Simulation summary

## CoTa2O7 [P-1]
r²SCAN+U+rVV10 results
formation enthalpy: -2.45 eV/atom